Computed values

* Rb₃RhCl₂F₄ (C2/m, No. 12): DFT-r2SCAN (remark: doubtful) electron band mass 3.47 m0
* LiAg₃ZrSe₄ (P4̄3m, No. 215): DFT-r2SCAN electron band mass 0.30 m0
* BaScTe₃ (C2/m, No. 12): WC electron band mass 0.50 m0
* TlCdAsBr6 (P312): DFT-r2SCAN electron band mass 1.28 m0
* ordered HgSi₀.₅Ge₀.₅S (Pc, No. 7): MS-B86bl (remark: doubtful: the gap is so narrow that the bands may be inverted) electron band mass 0.33 m0
* CoI₃ (C2/m, No. 12): DFT (LDA) electron band mass 1.16 m0
* KLi₂SbSe₄ (I4̄2m, No. 121): DFT-PBEsol electron band mass 0.48 m0
* ordered CaAgTeI₀.₅Cl₀.₅ (C2/m, No. 12): r2SCAN+D3(BJ) electron band mass 0.33 m0